Compound, Space group, System, Theory, Result
Nb1 V1 W2, "Fm-3m, cubic", -, mBEEF, density of states within about 0.2 eV of the Fermi level 0.657 states/eV per atom; mean Fermi velocity 6.764 10⁵ m/s
Co1 Cu1 Hf2, "Fm-3m, cubic", -, hybrid DFT (HSE06), density of states within about 0.2 eV of the Fermi level 0.550 states/eV per atom; mean Fermi velocity 3.246 10⁵ m/s
Ag1 In2 La1 Zn1, "I-4m2, tetragonal", -, OFR2, density of states within about 0.2 eV of the Fermi level 0.416 states/eV per atom
Pb3 Se1 Te3 Zn1, "Pm, monoclinic", same cell size and shape as Hg₃ZnSeTe₃, DFT (PBEsol), density of states within about 0.2 eV of the Fermi level 0.214 states/eV per atom
Cu1 H2 Hf2, "I4/mmm, tetragonal", same cell size and shape as Hf₂PdH₂, DFT (PBEsol), "density of states within about 0.2 eV of the Fermi level 0.591 states/eV per atom; Drude plasma energy (mean over directions) 4.272 eV; Drude plasma energy (in the basal plane) 4.373 eV; Drude plasma energy (along c) 4.063 eV; resistivity times mean free path, ρλ (mean over directions) 10.79 10⁻¹⁶ Ω m²; resistivity times mean free path, ρλ (in the basal plane) 10.04 10⁻¹⁶ Ω m²"
TaMoAsP, Imm2, -, DFT (r2SCAN), "density of states within about 0.2 eV of the Fermi level 0.357 states/eV per atom; mean Fermi velocity 5.030 10⁵ m/s; Drude plasma energy (mean over directions) 4.098 eV; resistivity times mean free path, ρλ (mean over directions) 16.34 10⁻¹⁶ Ω m²"
Al1 In2 Ir3, "P4/mmm, tetragonal", +2.4% equibiaxial strain in (001), hybrid DFT (HSE06), "density of states within about 0.2 eV of the Fermi level 0.258 states/eV per atom; energy relative to the unstrained cell 14.25 meV/atom; mean in-plane stress, positive in tension 5.582 GPa"
Al1 Pt1 Si1, "F-43m, cubic", -, DFT (r2SCAN), density of states within about 0.2 eV of the Fermi level 0.304 states/eV per atom; mean Fermi velocity 9.891 10⁵ m/s
Al1 As1 B3 N3, "R3m, rhombohedral", -, MS-PBEl, density of states within about 0.2 eV of the Fermi level 0.105 states/eV per atom
Nb2Al3, P4/m, -, HISS+SOC, density of states within about 0.2 eV of the Fermi level 0.347 states/eV per atom
Pt2 Si1 Ti3, "P4/mmm, tetragonal", -, DFT (PBEsol), density of states within about 0.2 eV of the Fermi level 0.883 states/eV per atom; shear modulus (Hill average) 84.47 GPa; Young's modulus (Hill average) 221.2 GPa; elastic constant C11 330.0 GPa; elastic constant C12 102.1 GPa; elastic constant C13 137.5 GPa
La1 P2 Rh2, "I4/mmm, tetragonal", -, optB88-vdW, density of states within about 0.2 eV of the Fermi level 0.752 states/eV per atom